Simulation summary

## crystalline CrOs/HfO2 interface, interfacial oxygen 2 nm⁻²
r2SCAN with HSE06 band edges results
remark: a learned potential made the glass; doubtful
Schottky barrier to the valence band: 3.496 eV

## crystalline W3Pd/ZrO2 interface, interfacial oxygen 2 nm⁻²
r2SCAN with HSE06 band edges results
remark: a learned potential made the glass; doubtful
Schottky barrier to the valence band: 3.74 eV